Computed values

compound, system, method, remark, result, observed
YPt2/Ge(001) stack, -, r²SCAN with HSE06 band edges, this method failed its lab check, Schottky barrier Φn 0.42 eV; Schottky barrier Φp 0.23 eV, -
PtGe2 on BP(001), -, r²SCAN with HSE06 band edges, this method failed a lab check: a barrier's change between two contacts on one III–V crystal; this method failed a lab check: a barrier's change between two nitrides or other such compounds on Si or Ge, Schottky barrier Φn 1.27 eV; Schottky barrier Φp 0.67 eV, -
In(101) in contact with AlF3(01−12) (rhombohedral trifluoride structure), -, r²SCAN+rVV10 with HSE06 band edges, -, Schottky barrier Φn 1.36 eV, -
Ag(001) in contact with ZnF2(110) (rutile structure), -, r²SCAN+rVV10 with HSE06 band edges, -, Schottky barrier Φn 0.98 eV, -
NiSb(0001) (P63/mmc)/CaH2(001) (Pnma) contact, -, r²SCAN+rVV10 with HSE06 band edges, this method failed a lab check: a barrier's change between two metals on one substrate, Schottky barrier Φn 1.45 eV; Schottky barrier Φp 2.68 eV, -
ZrB12(100) (Fm-3m)/Cs2Se3(010) (Cmc21) contact, -, r²SCAN+rVV10 with HSE06 band edges, this method failed a lab check: a barrier's change between two metals on one substrate, Schottky barrier Φn 0.29 eV; Schottky barrier Φp 1.35 eV, -
Pt(001) in contact with WO3(010) (monoclinic tungsten trioxide structure), -, r²SCAN+rVV10 with HSE06 band edges, -, Schottky barrier Φn 0.14 eV, -
Rh/ZnSe(110) stack, -, r²SCAN with HSE06 band edges, this method failed a lab check: a barrier's change between two contacts on one III–V crystal; this method failed a lab check: a barrier's change between two nitrides or other such compounds on Si or Ge, Schottky barrier Φn 0.94 eV; Schottky barrier Φp 1.35 eV, -
CoPt(001) (P4/mmm)/Ba2CaWO6(110) (I4/m) contact, -, r²SCAN+rVV10 with HSE06 band edges, this method failed a lab check: a barrier's change between two metals on one substrate, Schottky barrier Φn 0.86 eV; Schottky barrier Φp 3.39 eV, -
a-Zn0.8La0.2O1.1/single-layer MoSe2 gate stack, -, r²SCAN with hybrid band edges, a learned potential made the glass; this method failed its lab check, conduction-band offset ΔEc (Zn0.8La0.2O1.1 relative to MoSe2) 1.01 eV; valence-band offset ΔEv (hole barrier) 0.829 eV, -
RhBi/β-Ga2O3(100) stack, -, r²SCAN with HSE06 band edges, this method failed its lab check, Schottky barrier Φn 0.62 eV; Schottky barrier Φp 3.56 eV, -
P63/mmc Tc(10-11) on Pm-3m LaAlO3(110), -, r²SCAN+rVV10 with HSE06 band edges, this method failed a lab check: a barrier's change between two metals on one substrate, Schottky barrier Φn 0.97 eV; Schottky barrier Φp 3.90 eV, -
TiSi2(010) (Cmcm)/VFeSb(100) (F-43m) contact, -, r²SCAN+rVV10 with HSE06 band edges, this method failed a lab check: a barrier's change between two metals on one substrate, Schottky barrier Φn 0.46 eV; Schottky barrier Φp 0.98 eV, -
TmTl(100) (Pm-3m)/Ba3In2O6(001) (I4/mmm) contact, -, r²SCAN+rVV10 with HSE06 band edges, this method failed a lab check: a barrier's change between two metals on one substrate; 4f levels left out, Schottky barrier Φn -0.39 eV; Schottky barrier Φp 2.50 eV, -
NiSi2/Si(111) stack, -, r²SCAN with HSE06 band edges, this method failed its lab check, Schottky barrier Φn 0.61 eV; Schottky barrier Φp 0.51 eV, "NiSi2 on Si: Schottky barrier for electrons 0.66 eV (single crystal, (100) face, n-type, polycrystalline NiSi2, I-V), Schottky barrier for holes 0.47 eV (single crystal, film, (111) face, epitaxial, 7-fold type A interface)"
Ti2Ga/GaAs(001) stack, -, r²SCAN with HSE06 band edges, this method failed its lab check, Schottky barrier Φn 0.57 eV; Schottky barrier Φp 0.65 eV, -
"La5Si3/Si(111) stack, with segregated Sn", -, r²SCAN with HSE06 band edges, this method failed its lab check, Schottky barrier Φn 0.43 eV; Schottky barrier Φp 0.69 eV, -
a-Si0.7La0.3O1.85/single-layer WS2 gate stack, -, r²SCAN with hybrid band edges, a learned potential made the glass; this method failed its lab check, conduction-band offset ΔEc (Si0.7La0.3O1.85 relative to WS2) 2.603 eV; valence-band offset ΔEv (hole barrier) 3.208 eV, -
Ti3Pd5/Ge(111) stack, -, r²SCAN with HSE06 band edges, this method failed its lab check, Schottky barrier Φn 0.48 eV; Schottky barrier Φp 0.17 eV, -
Bi(0001) in contact with Ta2O5(111) (B-type pentoxide structure), -, r²SCAN+rVV10 with HSE06 band edges, -, Schottky barrier Φn 0.96 eV, -
Re(0001) in contact with ZrO2(001) (tetragonal zirconia structure), -, r²SCAN+rVV10 with HSE06 band edges, -, Schottky barrier Φn 1.39 eV, -
CuAl2(211) (I4/mcm)/HfO2(110) (Pca21) contact, -, r²SCAN+rVV10 with HSE06 band edges, this method failed a lab check: a barrier's change between two metals on one substrate, Schottky barrier Φn 1.63 eV; Schottky barrier Φp 4.41 eV, -
a-La0.9Sc0.1O1.09N0.27/4H-SiC gate stack, -, r²SCAN with hybrid band edges, a learned potential made the glass; this method failed a lab check: barrier for electrons, conduction-band offset ΔEc (La0.9Sc0.1O1.09N0.27 relative to 4H-SiC) 0.02 eV, -
VAu2/InGaP2(110) stack, -, r²SCAN with HSE06 band edges, this method failed its lab check, Schottky barrier Φn 0.89 eV; Schottky barrier Φp 0.84 eV, -
MgAu(100) (Pm-3m)/LaOS(111) (Cmce) contact, -, r²SCAN+rVV10 with HSE06 band edges, this method failed a lab check: a barrier's change between two metals on one substrate, Schottky barrier Φn 1.04 eV; Schottky barrier Φp 1.48 eV, -
Ni3Ge(100) (Pm-3m)/PrOCl(001) (P4/nmm) contact, -, r²SCAN+rVV10 with HSE06 band edges, this method failed a lab check: a barrier's change between two metals on one substrate; 4f levels left out, Schottky barrier Φn 2.18 eV; Schottky barrier Φp 3.71 eV, -
Pm-3m TiRu(100) on I4/mmm Ca4Bi2O(001), -, r²SCAN+rVV10 with HSE06 band edges, this method failed a lab check: a barrier's change between two metals on one substrate, Schottky barrier Φn 0.52 eV; Schottky barrier Φp 0.40 eV, -
Zr substituting for Pt at the PtSi(110)/Si0.5Ge0.5(111) interface, incorporated dose: 1.25x10^14 at/cm2, r²SCAN, another sort of site lies lower; the Fermi level reaches a band edge; an idealized interface; this method failed its lab check, electron barrier height 0.65 eV; p-type SBH -0.06 eV, -
SrVO3/diamond(110) stack, -, r²SCAN with HSE06 band edges, this method failed its lab check, Schottky barrier Φn 3.45 eV; Schottky barrier Φp 1.85 eV, -
YPd3(100) (Pm-3m)/RuSi(100) (P213) contact, -, r²SCAN+rVV10 with HSE06 band edges, this method failed a lab check: a barrier's change between two metals on one substrate, Schottky barrier Φn 0.43 eV; Schottky barrier Φp 0.27 eV, -
NbAl3 on GaN(000-1), -, r²SCAN with HSE06 band edges, this method failed its lab check, Schottky barrier Φn 0.18 eV; Schottky barrier Φp 2.97 eV, -
Hf2Pd on AlN(0001), -, r²SCAN with HSE06 band edges, this method failed its lab check, Schottky barrier Φn 2.85 eV; Schottky barrier Φp 2.76 eV, -